r2SCAN predicts that rhombohedral MgZn3S2Se2 (R3m) has a lattice parameter a of 3.946 Å, a unit-cell edge length c of 38.98 Å, a calculated density of 4.193 g/cm^3 and an average nearest-neighbor distance of 2.401 Å. PET-MAD-S 1.6 (machine-learned potential) gives 9R-BaRuO3 (R-3m) (-1.6% uniaxial strain along [0001]) an E_strained − E_unstrained of 1.879 meV atom⁻¹ and a σ (uniaxial, tension positive) of -2.743 GPa.